Formula & Symmetry & Theory & Remark & Total magnetic moment per atom [μ_B/atom] \\
\hline
ErPaO4 & P4/mmm & r2SCAN & 4f moments left out & 0.00 \\
1T-ZrSe$_{2}$ & P$\bar{3}$m1, No. 164 & r2SCAN+D4 & - & 0.00 \\
PdPt$_{3}$ & I4/mmm, No. 139 & r2SCAN & - & 0.36 \\
YSc2S4 & C2/m & r2SCAN & - & 0.00 \\
spinel ZnSc$_{2}$O$_{4}$ & - & HSE06 & - & 0.00 \\
Sr$_{3}$CrN$_{3}$ & P6$_{3}$/m, No. 176 & r2SCAN & - & 0.00 \\
NaV2O4 & Pnma & r2SCAN+U & - & 0.43 \\
FeTi7F24 & P-1 & r2SCAN+U & - & 0.31 \\
CoNi$_{8}$Sn$_{2}$S$_{2}$ & I$\bar{4}$m2, No. 119 & r2SCAN & the magnetic order is undecided & 0.00 \\
BaY$_{2}$F$_{8}$ & C2/m, No. 12 & r2SCAN & - & 0.00 \\
Ti3GaN & Pm-3m & r2SCAN & - & 0.00 \\
Heusler MgNi$_{2}$In & - & revTPSS & - & 0.00 \\
BaHo$_{2}$Te$_{4}$ & Pnma, No. 62 & r2SCAN+rVV10 & 4f moments left out & 0.00 \\
SrNi2Ge & P63/mmc & r2SCAN & - & 0.00 \\
CePdAs & P6$_{3}$/mmc, No. 194 & r2SCAN & the magnetic order is undecided & 0.34 \\
TlHgCl$_{3}$ & Pnma, No. 62 & HSE06+D3 & - & 0.00 \\
ThAl2 & P63/mmc & r2SCAN+rVV10 & - & 0.00 \\
Li$_{2}$HfSe$_{3}$ & C2/m, No. 12 & r2SCAN+rVV10 & - & 0.00 \\
stannite-type Cu$_{2}$CdGeTe$_{4}$ & - & HSE06 & - & 0.00 \\
ordered ZnTe$_{0.8}$Se$_{0.2}$ & Imm2, No. 44 & r2SCAN+rVV10 & - & 0.00 \\
AgAlP$_{2}$Se$_{6}$ & C2, No. 5 & r2SCAN+D4 & - & 0.00 \\
half-Heusler DyPdBi & - & r2SCAN & 4f moments left out & 0.00 \\
HoRuGa$_{3}$ & Pm$\bar{3}$m, No. 221 & r2SCAN+rVV10 & 4f moments left out & 0.00 \\
Ag$_{16}$In$_{8}$B$_{8}$OS$_{31}$ & P1, No. 1 & HSE06 & - & 0.00 \\